Simulation summary

Rb2GeH5F [I4mm], at the lattice parameters of Rb2SiH5F / r2SCAN / Hill-averaged shear modulus GH 9.88 GPa / E_Hill 25.67 GPa / c11 39.36 GPa / c12 14.56 GPa / c13 14.74 GPa
Y2CoNi3Si4 [P-4m2] / PET-OMat-S (machine-learned potential) / Hill-averaged shear modulus GH 64.40 GPa / E_Hill 167.1 GPa / c11 216.7 GPa / c12 70.93 GPa / c13 118.8 GPa / c33 189.9 GPa